When triclinic BiVO(PO₄) in P1̄, triclinic is calculated with r2SCAN+U, the isochoric specific heat at 298 K is 0.379 J/(g K).
We ran HSE06 + spin-orbit coupling on holes in tetragonal PbS₂ in I4/mcm, tetragonal and found that its highest power factor over relaxation time (with a coefficient of at least 100 microvolt per K, 600 K) is 4.6 ×10¹⁰ W/(m K² s).
We ran r2SCAN+U on triclinic BaLa₃Ti₄O₁₂ in P1, triclinic and found that its rms displacement at 298 K (Ti, a) is 0.061 Å, its rms displacement at 298 K (Ti, b) is 0.060 Å, its rms displacement at 298 K (Ti, c) is 0.061 Å, its rms displacement at 298 K (O, a) is 0.090 Å, its rms displacement at 298 K (O, b) is 0.084 Å and its rms displacement at 298 K (O, c) is 0.086 Å.
When C15 EuPt₂ is calculated with r2SCAN, the mean phonon frequency (Eu) is 95 cm-1 and the mean phonon frequency (Pt) is 109 cm-1.
When rhombohedral BaCo(PO₄)₂ in R3̄, rhombohedral is calculated with r2SCAN+U and HSE06, the highest polar longitudinal frequency is 1117 cm-1.
When tetragonal HfO₂ is calculated with r2SCAN, the mean phonon frequency (Hf) is 150 cm-1 and the mean phonon frequency (O) is 462 cm-1.
When monoclinic MnPdO₄ in C2/m, monoclinic is calculated with r2SCAN+U+rVV10, the nearest neighbours (Mn–O) is 1.91 Å and the nearest neighbours (Pd–O) is 1.99 Å.
When half-Heusler YNiSb is calculated with r2SCAN + spin-orbit coupling (remark: The undoped crystal's own electrons and holes change the coefficient by 10 μV/K or more up to 10¹⁹ per cm³ at 600 K and up to 10²⁰ at 900 K, and the second set's often at heavier doping and lower temperature too. Those values hang on the gap, and on giving electrons and holes the same relaxation time. HSE06 gives these bands a gap of 0.39 eV), the undoped Seebeck coefficient with scattering by density of states (300 K) is 552 μV/K, the undoped Seebeck coefficient with scattering by density of states (600 K) is 270 μV/K and the undoped Seebeck coefficient with scattering by density of states (900 K) is 169 μV/K.
We ran r2SCAN on Rb2BaPt2(CN)8 in P4/mmm and found that its rms displacement along one axis at 298 K (Rb) is 0.187 Å, its rms displacement along one axis at 298 K (Ba) is 0.127 Å, its rms displacement along one axis at 298 K (Pt) is 0.136 Å, its rms displacement along one axis at 298 K (C) is 0.153 Å and its rms displacement along one axis at 298 K (N) is 0.191 Å.
We ran r2SCAN+rVV10 on monoclinic ordered WSe₀.₅S₁.₅ in Pm, monoclinic (for T = 600 K) and found that its median speed (heat carriers along the best direction) is 2.6 km/s and its median lifetime (heat carriers along the best direction) is 25 ps.
We ran r2SCAN on half-Heusler MnPdTe and found that its states at Fermi level with spin-orbit coupling is 0.03 per eV per atom.
When holes in D022 NbAl₃ is calculated with HSE06 + spin-orbit coupling, the highest power factor over relaxation time (300 K) is 7.3 ×10¹⁰ W/(m K² s), the highest power factor over relaxation time (600 K) is 12 ×10¹⁰ W/(m K² s) and the highest power factor over relaxation time (900 K) is 18 ×10¹⁰ W/(m K² s).
We ran r2SCAN+U on monoclinic InV(PO₄)₂ in C2/m, monoclinic (remark: without LO-TO splitting) and found that its highest zone-center phonon frequency is 1153 cm⁻¹.
When tetragonal AgHg₂AlS₄ in I4̄2m, tetragonal is calculated with r2SCAN, the rms displacement at 298 K (S, c) is 0.129 Å and the rms displacement at 298 K (S, perpendicular to c) is 0.128 Å.
We ran PBEsol + spin-orbit coupling on shandite Rh₃Tl₂S₂ and found that its resistivity at 300 K (a) is 110 μΩ cm and its resistivity at 300 K (c) is 83 μΩ cm.
We ran HSE06 + spin-orbit coupling on holes in tetragonal KBrF₄ in I4/mcm, tetragonal (remark: The holes are so heavy that they may hop rather than move in bands, which the calculation assumes) and found that its Seebeck coefficient at 300 K (doping 1e+18 per cm³) is 850 μV/K, its Seebeck coefficient at 300 K (doping 1e+19 per cm³) is 651 μV/K, its Seebeck coefficient at 300 K (doping 1e+20 per cm³) is 453 μV/K and its Seebeck coefficient at 300 K (doping 1e+21 per cm³) is 251 μV/K.
When Cd2OSe in I-42d is calculated with HSE06 + spin-orbit coupling, the undoped Seebeck coefficient (600 K) is -579 μV/K and the undoped Seebeck coefficient (900 K) is -392 μV/K.
When Ca2Pd3O8 in R-3m (at 300 K) is calculated with r2SCAN, the lattice thermal conductivity (a) is 31 W/(m K), the lattice thermal conductivity (b) is 31 W/(m K) and the lattice thermal conductivity (c) is 18 W/(m K).
We ran r2SCAN on monoclinic Ca₃RuO₆ in P2₁/c, monoclinic and found that its mean on site force constant (Ca) is 123 N/m, its mean on site force constant (Ru) is 584 N/m and its mean on site force constant (O) is 166 N/m.
We ran r2SCAN on tetragonal Hf₂Al in I4/mcm, tetragonal and found that its resistivity rise at 300 K is 0.36 % per K, its resistivity at 77 K is 8.9 μΩ cm, its resistivity of 8nm wire along best of three axes at 300 K is 37 μΩ cm, its current weighted mean free path at 300 K is 3.2 nm, its Drude lifetime at 300 K is 7.6 fs and its electronic thermal conductivity by Wiedemann Franz at 300 K is 16 W/(m K).
We ran r2SCAN+rVV10 on monoclinic Ga₃AsSe₃ in Cm, monoclinic (for T = 600 K) and found that its frequency below which heat is carried in 100 nm grains (50%) is 56 cm-1 and its frequency below which heat is carried in 100 nm grains (90%) is 102 cm-1.
When electrons in C4H6N11NaO2 in C2/c is calculated with HSE06 + spin-orbit coupling, the Seebeck coefficient at 300 K (doping 1e+18 per cm³) is -693 μV/K, the Seebeck coefficient at 300 K (doping 1e+19 per cm³) is -494 μV/K, the Seebeck coefficient at 300 K (doping 1e+20 per cm³) is -297 μV/K and the Seebeck coefficient at 300 K (doping 1e+21 per cm³) is -112 μV/K.
When monoclinic TaVO₄ in P2/c, monoclinic is calculated with r2SCAN+U, the mean on site force constant (Ta) is 493 N/m, the mean on site force constant (V) is 280 N/m and the mean on site force constant (O) is 231 N/m.
When trigonal Ca₃Ga₃TaSi₂O₁₄ in P321, trigonal is calculated with r2SCAN, the mean on site force constant (Ca) is 106 N/m, the mean on site force constant (Ga) is 369 N/m, the mean on site force constant (Ta) is 530 N/m, the mean on site force constant (Si) is 742 N/m and the mean on site force constant (O) is 278 N/m.
We ran r2SCAN+rVV10 on hexagonal NaSnP in P6₃mc, hexagonal and found that its mean phonon frequency (Na) is 134 cm-1, its mean phonon frequency (Sn) is 110 cm-1 and its mean phonon frequency (P) is 254 cm-1.
When n-type carriers in thenardite-type Cd₂SiO₄ is calculated with HSE06 + spin-orbit coupling, the highest power factor over relaxation time (300 K) is 2.4 ×10¹⁰ W/(m K² s), the highest power factor over relaxation time (600 K) is 6.6 ×10¹⁰ W/(m K² s) and the highest power factor over relaxation time (900 K) is 12 ×10¹⁰ W/(m K² s).
We ran r2SCAN on trigonal LaScTeO₆ in P3̄1c, trigonal and found that its highest polar longitudinal frequency is 726 cm-1.
When NaEuGeO4 in Pnma (at 600 K) is calculated with r2SCAN, the cubic forces at classical thermal displacements percent of harmonic is 25, the four phonon percent of heat carrying phonons scattering is 10 and the tunnelling percent of conductivity is 21.
We ran r2SCAN+rVV10 on trigonal Mg₂Al₂Se₃S₂ in P3̄m1, trigonal (for T = 600 K) and found that its cubic forces at classical thermal displacements percent of harmonic is 27, its four phonon percent of heat carrying phonons scattering is 12 and its tunnelling percent of conductivity is 5.
We ran r2SCAN + spin-orbit coupling on electrons in BaSrHfSnO6 in F-43m and found that its Seebeck coefficient at 600 K (doping 1e+18 per cm³) is -458 μV/K, its Seebeck coefficient at 600 K (doping 1e+19 per cm³) is -265 μV/K and its Seebeck coefficient at 600 K (doping 1e+20 per cm³) is -110 μV/K.
When orthorhombic Hg₂ZnS₃ in Cmc2₁, orthorhombic is calculated with r2SCAN (remark: signs depend on the cell's orientation), the piezoelectric strain coefficient (d15) is -17.8 pC/N, the piezoelectric strain coefficient (d24) is -16.8 pC/N, the piezoelectric strain coefficient (d31) is -4.7 pC/N, the piezoelectric strain coefficient (d32) is -5.5 pC/N and the piezoelectric strain coefficient (d33) is 9.1 pC/N.
We ran r2SCAN + spin-orbit coupling on holes in tetragonal ZnSiSb₂ in I4̄2d, tetragonal (remark: The undoped crystal's own electrons and holes change the coefficient by 10 μV/K or more up to 10¹⁹ per cm³ at 900 K, and the second set's often at heavier doping and lower temperature too. Those values hang on the gap, and on giving electrons and holes the same relaxation time. r2SCAN usually makes a gap too narrow. HSE06 gives these bands a gap of 1.02 eV) and found that its Seebeck coefficient at 300 K (doping 1e+18 per cm³) is 360 μV/K, its Seebeck coefficient at 300 K (doping 1e+19 per cm³) is 190 μV/K and its Seebeck coefficient at 300 K (doping 1e+20 per cm³) is 70 μV/K.